1. the gas-phase reaction AsBr2 → AsBr + Br: a collision-limit estimate on ωB97M-V//PBE0-D3(BJ) (remark: not checked against measurements) log10 of an upper bound on the high-pressure rate constant in s⁻¹ at 200 °C -11.1, log10 of an upper bound on the high-pressure rate constant in s⁻¹ at 300 °C -6.5, log10 of an upper bound on the high-pressure rate constant in s⁻¹ at 400 °C -3.2
2. amorphous In-Ga-Zn oxide (In:Ga:Zn = 4:2:3), O atom (bonded to 2 In and 1 Ga at 1.93 to 2.16 Å), defect-free, quenched sample 6: r2SCAN with semicore states (remark: such values missed their lab check; a learned potential made the glass) C_Q(¹⁷O) 4.27 MHz
3. single Ir atom on freestanding GaSe monolayer with one Se vacancy in the top Se layer: RPBE on r2SCAN+rVV10 geometries (remark: the same calculation in r2SCAN+rVV10 missed its lab check) −ΔE_ads at the most stable site, relative to the free atom 6.85 eV, saddle-point energy for passing through, measured from the free-atom limit -1.22 eV, lowest-energy-site energy with respect to an adatom on the pristine monolayer -5.75 eV, energy change from an adatom on the pristine sheet to the transition state for crossing the sheet -0.12 eV
4. the aqueous cleavage of the Si-Si bond of SiF2-Si on an edge of a ten-atom cage cut from silicon and capped with H, as on a (100) face (a cluster model of silicon) by HF2⁻, 3 further explicit waters, etchant at 1 mol/L, associative path: PBE0-D3(BJ)/SMD//B3LYP-D4 (remark: this method missed its lab check; no saddle was found, so a constrained structure stands in for it) ΔG(TS2, Si–Si cleavage) vs. separated reactants at 25 °C 53.2 kJ mol⁻¹
5. co-substituted orthorhombic Hf0.5Zr0.5O2 (space group Pbcn, No. 60) with 12.5% La occupancy of the cation sites and 6.25% F occupancy of the anion sites, σ = 0, single SQS configuration, Hf14Zr14La4O60F4: r2SCAN+rVV10 effective coordination number of lanthanum 7.3, average bond distance of La to its bonded neighbors 2.424 Å, effective coordination number of hafnium 5.8, average bond distance of Hf to its bonded neighbors 2.100 Å, effective coordination number of zirconium 6.0, average bond distance of Zr to its bonded neighbors 2.110 Å
6. InGaZnO4 (amorphous, low density, 5.53 g/cm³), Ga atom (bonded to 4 O; 3.27 Å from the defect) at an O vacancy holding one H (charge +1; as H on metal; the missing O was bonded to 1 In, 2 Ga and 1 Zn; nearest metals Ga at 1.7 Å, In at 2.5 Å, Ga at 2.6 Å, Zn at 2.7 Å and Ga at 3.4 Å): r2SCAN meta-GGA (remark: not checked against measurements; a learned potential made the glass; without the cell's charged background, about 0.2 eV higher per unit of positive charge; with the core hole its sign may differ) initial-state chemical shift of the Ga 1s binding energy from its mean in the defect-free film -0.49 eV, Ga 1s BE shift (initial state only, same atom, defective minus pristine) -0.28 eV
7. single O atom inserted into amorphous WSi2, not ZPE-corrected, mean across cells: PBEsol on rescaled r2SCAN geometries (remark: not checked against measurements; the glass itself settled at a site, which makes this unsure; for H in metallic glasses such barriers are mostly above the measured ones; a learned potential made the glass) Ea,diff 2.28 eV
8. EI fragmentation CH3CF3 + e⁻ → [CH3]⁺ + CF3 + 2e⁻ (gas phase), parent molecule: 1,1,1-trifluoroethane: B2GP-PLYP-D3(BJ)//ωB97X-D3(BJ) (remark: this method's mean absolute error is over its lab check's limit) 0 K thermochemical threshold energy 14.03 eV
9. bare NiAl(110), O atom (bonded to C, and to 2 Al of the surface) of intact adsorbed HCHO, coverage 1.08 per nm²: r2SCAN ΔSCF on r2SCAN+rVV10 geometries (remark: its lab check passed, but had no case like this) binding energy of the O 1s photoemission line (zero at the Fermi level, calibrated using one measured line) 531.19 eV
10. hydroxylated ZrO2(-111) in the monoclinic phase, with 4.5 bridging OH/nm², inhibitor layer of acetylacetone (enol) (bound by Hacac + OH* → C5H7O2* + H2O), cell footprint 1.33 nm²: r2SCAN+rVV10 (remark: this method missed its lab check on layers' densities and losses) ΔE_rxn per added molecule, 0 → 0.8 nm⁻² -0.98 eV, ΔE_rxn per added molecule, 0.8 → 1.5 nm⁻² -1.01 eV, ΔE_rxn per added molecule, 1.5 → 2.3 nm⁻² -1.03 eV, ΔE_rxn per added molecule, 2.3 → 3 nm⁻² -0.37 eV, ΔE_rxn per added molecule, 3 → 3.8 nm⁻² 0.34 eV
11. IrO2 (P42/mnm), F trapped at a vacancy of O, F next to 3 Ir and 1 O, including the vacancy's formation, F taken from F2 gas, removed O referred to the pure element: RPBE on rescaled r2SCAN geometries (remark: not checked against measurements) energy of solution ΔE_sol (ZPE not included) 0.21 eV, E_sol incl. r2SCAN ZPE 0.25 eV
12. gas-phase reaction [In(NEtMe)3]2 → 2 In(NEtMe)3: ωB97M-V//PBE0-D3(BJ) (remark: not checked against measurements) heat of dissociation at 298 K 198.6 kJ mol⁻¹, Gibbs free energy of reaction at 298 K and 1 bar 123 kJ mol⁻¹, Gibbs free energy of reaction at 500 K and 1 bar 72 kJ mol⁻¹, Gibbs free energy of reaction at 700 K and 1 bar 22 kJ mol⁻¹
13. BaNi2Ge2 (I4/mmm), r2SCAN structure: LAK + Boltzmann transport with a constant relaxation time (remark: the same calculation in r2SCAN missed its lab check on Hall coefficients for a constant mean free path; so anisotropic that a polycrystal's value can lie far from the mean) ordinary RH (B ∥ a, B → 0, 295 K) 1.97 ×10⁻¹⁰ m³/C, ordinary weak-field Hall coefficient at 295 K with the field along the c axis (negative for electron-like carriers) 0.870 ×10⁻¹⁰ m³/C, 295 K ordinary Hall coeff. (low field, avg. over directions, − for electrons, + for holes) 1.61 ×10⁻¹⁰ m³/C
14. reaction AlCpI2* → AlCpI* + I* on Al-terminated Al3Ta(110): r2SCAN+rVV10//rev-vdW-DF2 (remark: this method puts whole depositions too far uphill) energy of reaction with all species adsorbed separately 0.31 eV
15. HCl-induced Nb–N bond rupture in the oxidized niobium nitride surface model NbO(OH)2-NHNbO(OH)2 under aqueous conditions, 3 extra explicit H2O, [preassociated etchant] = 1 M, via initial coordination of the entering group to the metal: r2SCAN-D4/SMD//B3LYP-D4 (remark: this method missed its lab check; the change with temperature is unreliable; rough, as its top isn't a saddle; the metal has fewer neighbors than in many solids, so may react far more easily than its film; the metal may hold too few waters; ωB97M-V's barriers on metals are below measured ones; forms with a further bridge, which can be much lower, were left out) decadic logarithm of the Eyring–Polanyi rate per bond in s⁻¹ at 80 °C with the pre-formed etchant complex at 1 mol dm⁻³ 9.1
16. an adatom of Ti on free-standing monolayer 1T-HfS2: HSE06 hybrid DFT (remark: such sites, shapes and spins missed their lab check) elevation of the titanium atom above the sheet's outer plane of atoms with charge -2 0.82 Å, Bader charge of Ti for the defect in charge state -2 1.18 e
17. 2×1-reconstructed Si(100) with both atoms of each dimer terminated by one H apiece, reaction Ru(dmbd)(CO)3 → Ru(dmbd)(CO)2* + CO (Ru(dmbd)(CO)3 = tricarbonyl(2,3-dimethylbutadiene)ruthenium), surface cell area 1.18 nm², p = 10 Pa: transition-state theory on ωB97M-V//r2SCAN+rVV10 (remark: not checked against measurements; with estimated vibrations) EA (Arrhenius) for volatile product desorption at 250 °C 0.17 eV, log10 of the first-order rate constant for desorption of the gaseous product in s⁻¹ at 250 °C 10.7
18. gas-phase reaction PtBr → Pt + Br: CCSD(T)//PBE0-D3(BJ) (remark: not checked against measurements; spin-orbit coupling is treated only roughly; a ground state's spin is unsure; the program warned about an electronic state) enthalpy of bond dissociation at 298 K 247.9 kJ mol⁻¹
19. clean (001) face of TiSi2 in the C54 structure, surface Ti atom (bonded to H and 7 Si, and to C and Al of the adsorbate; 0.1 Å above the adsorbate-free surface's top heavy atom) beside intact adsorbed AlMe2(OiPr), coverage = 0.64/nm2: r2SCAN+rVV10 (remark: the thin slab distorts; the surface is metastable, as it has a lower form; a bond of the surface opens) d_Ti-H 2.09 Å, smallest bond length d(Ti–Si) 2.58 Å, d_max(Ti–Si) 2.77 Å, surface–adsorbate Ti–C bond length 2.40 Å, surface–adsorbate Ti–Al bond length 2.92 Å
20. amorphous gallium-zinc oxide (2:1 Ga:Zn), Ga atom (neighbours O at 1.78, 1.81 and 1.83 Å; nearest metal Zn at 3.01 Å; 1.86 Å from the defect) at an O vacancy (charge +1; the missing O was bonded to 3 Ga; nearest metals Ga at 1.6 Å, Ga at 1.9 Å, Ga at 2.2 Å, Zn at 3.4 Å and Ga at 3.5 Å): r2SCAN meta-GGA (remark: not checked against measurements; a learned potential made the glass; this method's Ga and In couplings were 30 to 70% too small in two measured radicals; the isotropic part lacks core polarization; this form is never the stable one in HSE06) a_iso for ⁶⁹Ga 231 MHz, principal ⁶⁹Ga hyperfine coupling constant of smallest magnitude 202 MHz, ⁶⁹Ga HFC tensor principal value of intermediate magnitude 203 MHz, largest-magnitude ⁶⁹Ga A-tensor principal component 289 MHz
21. SiO2 on Si(001) under 1.5% biaxial tension, Si atom (bonded to 4 O at 1.60 to 1.63 Å; 5.2 Å into the amorphous SiO2 from the interface) in a stack: PBEsol ΔSCF on HSE06 geometries (remark: atoms' shifts narrowly missed their lab check; one small model of the interface; the frozen core made Si's shifts 12% too large in test molecules; includes this model's interface dipole) Si 2p binding energy shift relative to the average inside the Si layer 4.06 eV, initial-state component of the Si 2p chemical shift from the mean peak position inside the silicon 1.68 eV, core-hole screening contribution to the Si 2p shift with respect to the average line inside the elemental silicon 2.38 eV
22. Ru (P63/mmc), basal ⟨a⟩ edge dislocation, Burgers vector 1/3⟨11-20⟩, line along ⟨1-100⟩, glide plane (0001), dipole array with cores 23 Å apart: DFT (PBEsol) (remark: not checked against measurements) lowest Voronoi volume change per atom with respect to the bulk, dislocation core -5.0 %, max. ΔV/V_bulk of the atomic Voronoi cells at the core 11.8 %, width of the edge displacement-difference profile between 25% and 75% of full slip 7.0 Å
23. polar orthorhombic (Pca21) ZrO2 with Al on 6.25% of the cation sites, Ga on 6.25% of the cation sites and compensating vacancies on 3.12% of the O sites, stress-free, one quasi-random Zr28Al2Ga2O62 cell: r2SCAN+rVV10 (remark: the polar phase is strongly distorted) effective coordination number of aluminum 4.9, average bond distance of Al to its bonded neighbors 1.886 Å, effective coordination number of zirconium 6.3, average bond distance of Zr to its bonded neighbors 2.127 Å, effective coordination number of gallium 5.3, average bond distance of Ga to its bonded neighbors 1.963 Å
24. interstitial O at the (211) twin boundary in C11b WSi2, one solute atom per 0.85 nm²: r2SCAN meta-GGA (remark: not checked against measurements) free-surface minus interface segregation energy per solute atom (Rice-Wang, negative = embrittling), with the most stable site on either fracture surface -3.15 eV, W_sep(segregated) − W_sep(clean), solute at the lowest-energy site on either fracture surface -0.59 J/m², E(solute at its most stable site on either fracture surface) − E(solute on an interstitial site in bulk WSi2) -5.43 eV